| formula | system | functional | remark | isotropic ⁷³Ge hyperfine coupling a [MHz] | axial ⁷³Ge hyperfine coupling b (A∥ = a + 2b) [MHz] |
|---|---|---|---|---|---|
| germanium-I | cobalt interstitial (Co_i), at the measured lattice, charge +1, spin 1, about Td symmetry, nucleus: Ge with 4 Ge at 2.45 to 2.49 Å and 1 Co at 2.53 Å, 2.53 Å from the atom with the most spin, mean of 4 alike | r²SCAN on HSE06 geometries | the isotropic part lacks core polarization | -2.74 | 0.62 |
| rutile germanium(IV) oxide | molybdenum incorporated on the germanium sublattice (MoGe), charge +1, spin 1/2, about D2h symmetry, nucleus: Ge with 6 O at 1.85 to 1.92 Å, 2.94 Å from the atom with the most spin, mean of 2 alike | DD-PBE0 on HSE06 geometries | the isotropic part lacks core polarization | -44.8 | -0.91 |